Crystal & Case & Method & Remark & Result \\
\hline
amorphous mixed oxide of indium, gallium and zinc in the atomic proportions 3:1:2 & O atom (bonded to 2 In and 2 Zn at 2.02 to 2.23 Å), defect-free, melt-quenched sample 2 & HSE06 on r²SCAN geometries & such values missed their lab check; a learned potential made the glass & quadrupole coupling C_Q of ¹⁷O 4.20 MHz \\
Ru(0001), with a quarter layer of O in hcp hollows (2×2) & C atom (bonded to H, C and N, and to Ru of the surface; one of 2 alike) of intact adsorbed 1,3-dimethylimidazol-2-ylidene, coverage 0.99 per nm² & r²SCAN on r²SCAN+rVV10 geometries & a bond of the surface opens & Bader charge of C (ground state) 0.20 e; Bader charge of C (with the core hole, counting its charge) -0.80 e; adsorbate's gain of Bader electrons with the core hole (which overstates the charge transfer) 0.84 \\
SiCl adlayer on the Si-terminated RhSi(011) surface (MnP-type structure, axes b < a < c) & slab area 1.58 × 10⁻¹⁴ cm² per cell & rev-vdW-DF2 & not checked against measurements; at best metastable in rev-vdW-DF2; lies above a mixture of thinner and denser layers in rev-vdW-DF2 & mean formation energy per adsorbate (8.2 per nm², against SiH4(g), HCl(g) and H2(g)) -1.48 eV; mean formation energy per adsorbate (8.8 per nm², against SiH4(g), HCl(g) and H2(g)) -1.41 eV \\
BH adsorbed on Mo(110) precovered with 23.2 B per nm² & 1.12 nm² cell & rev-vdW-DF2 & this method missed its lab check on clean surfaces & formation energy (against BH3(g) and H2(g)) -2.08 eV; change in adsorption energy from the clean surface (positive if weaker) -0.42 eV \\
Ta(CH3)2NCl2* → Ta(CH3)NCl2* + CH3* on the N-terminated ε-TaN(10-11) surface & - & optB88-vdW//rev-vdW-DF2 & the same calculation in rev-vdW-DF2 missed its lab check & activation barrier from the adsorbed reactant 0.35 eV \\
splitting of CH2NH* into CH2* and NH* on the scandium/silicon-terminated (010) face of ScSi (c the shortest axis, b the longest) & - & harmonic transition-state theory on r²SCAN+rVV10//rev-vdW-DF2 & the same calculation in rev-vdW-DF2 missed its lab check on barriers; the program warned about an electronic state & log10 of the forward rate constant in s⁻¹ (200 °C) -3.2; log10 of the forward rate constant in s⁻¹ (300 °C) -0.3; log10 of the forward rate constant in s⁻¹ (400 °C) 1.7; log10 of the backward rate constant in s⁻¹ (300 °C, per site at unit coverages) -0.9; log10 of the reaction probability per collision from the gas (300 °C) -0.8 \\
OH-terminated amorphous Al2O3 (7.2 OH nm⁻²) & reaction WF6 → WF5* + F* at a full inhibitor layer of acetic acid (bound by AcOH + OH* → C2H3O2* + H2O; 5.4 per nm²), 1.11 nm² of surface per supercell & r²SCAN+rVV10 & not checked against measurements; one patch of a glass that a learned potential made; other bonds change too; the reference layer relaxed to a lower form; the slab has a lower form & reaction energy (from the separated reactants to the adsorbed products) 0.13 eV \\
vitreous Ta2O5 & one He atom, at the transition state in the bottleneck of one simulation cell, within a ring of 5 Ta and 5 O, centered 1.88 Å from the nearest atom of the unperturbed glass, shortest contact He···O 2.15 Å & r²SCAN+rVV10 & a learned potential made the glass & Bader charge of He -0.03 e; largest displacement of an atom of the glass 0.29 Å; strain energy of the glass 0.20 eV \\